First-principles data

r2SCAN+U gives cerium(III) vanadium(III) oxide (CeVO₃) (P2₁/c, #14) a density-of-states mass of conduction electrons of 7.9 mₑ, a N_c at 300 K of 5.6e+20 cm^-3, an energy distance to the next-lowest conduction band with the same spin orientation of 0.00 eV, a ΔE from CBM to opposite-spin CBM of 0.03 eV, a hole effective mass of 30 mₑ and an effective hole mass for density of states calculations of 10 mₑ.
r2SCAN+rVV10 gives SrRb₂Cl₄ (Pbam, #55) a density-of-states mass of conduction electrons of 0.49 mₑ, a N_c at 300 K of 8.6e+18 cm^-3, an energy separation to the next conduction band of 0.59 eV, a hole effective mass of 4.2 mₑ, an effective hole mass for density of states calculations of 4.0 mₑ and a 300 K effective density of valence-band states N_V of 2e+20 cm^-3.
DFT (r2SCAN) predicts that Ti₂ScBiBa₂O₉ (Cmmm, #65) has a density-of-states mass of conduction electrons of 2.6 mₑ, a N_c at 300 K of 1.1e+20 cm^-3, an energy separation to the next conduction band of 0.18 eV, a hole effective mass of 2.0 mₑ, an effective hole mass for density of states calculations of 5.8 mₑ and a 300 K effective density of valence-band states N_V of 3.5e+20 cm^-3.
r2SCAN+rVV10 gives SrMnGe2S6 (C2/c) a density-of-states mass of conduction electrons of 4.3 mₑ, a N_c at 300 K of 2.2e+20 cm^-3, an energy distance to the next-lowest conduction band with the same spin orientation of 0.04 eV, a hole effective mass of 2.9 mₑ, an effective hole mass for density of states calculations of 5.3 mₑ and a 300 K effective density of valence-band states N_V of 3.1e+20 cm^-3.